Computed values

Cu2AlGaS4 (P-3m1, no. 164), neutral Ga-site vacancy, pure-element reservoirs, 32-atom supercell by AM05 (remark: doubtful: it includes the strain energy of another functional's geometry) => formation enthalpy 4.01 eV
HfTeS2 (P21/m), neutral Hf vacancy, 32-atom cell, from the pure elements by PBE+D3(BJ) => formation enthalpy 6.31 eV
In3P2As (I-4m2), neutral As vacancy, 30-atom cell, from the pure elements by r2SCAN (remark: doubtful: it includes the strain energy of another functional's geometry) => formation enthalpy 3.15 eV
Mg2AsBr (R3m, no. 160), neutral Br-site vacancy, pure-element reservoirs, 28-atom supercell by PBEsol => formation enthalpy 3.77 eV
cubic indium mononitride, neutral In-site vacancy, supercell size: 32 atoms, chemical potential limit: N-rich by MACE-MPA-0 (machine-learned potential) => formation enthalpy 4.67 eV
GaAlNP (P3m1, no. 156), neutral Al-site vacancy (next to 3 N), pure-element reservoirs, 36-atom supercell by MACE-MPA-0 (machine-learned potential) => formation enthalpy 3.73 eV
In2Ga5AlN8 (Pm, no. 6), neutral N-site vacancy (site 8 of 8), pure-element reservoirs, 32-atom supercell by r2SCAN+D4 (remark: doubtful: it includes the strain energy of another functional's geometry) => formation enthalpy 4.33 eV
W3MoS4Te4 (P3m1, no. 156), neutral W-site vacancy (site 2 of 3), pure-element reservoirs, 36-atom supercell by LDA (remark: doubtful: it includes the strain energy of another functional's geometry) => formation enthalpy 3.47 eV
InGa2N3 (P63mc, no. 186), neutral N-site vacancy (next to 1 Ga and 3 In), pure-element reservoirs, 36-atom supercell by PBEsol => formation enthalpy 1.53 eV
TiSiO4 (P2), neutral O vacancy (site 6 of 6), 36-atom cell, from the pure elements by MACE-MPA-0 (machine-learned potential) => formation enthalpy 5.54 eV
rock-salt SnSe (Fm-3m), neutral Se vacancy, 32-atom cell, Se-rich by LDA (remark: doubtful) => formation enthalpy 2.10 eV
Ga3AlP4 (Pmm2), neutral Ga interstitial, 32-atom cell, from the pure elements by PBE (remark: doubtful: it includes the strain energy of another functional's geometry) => formation enthalpy 3.97 eV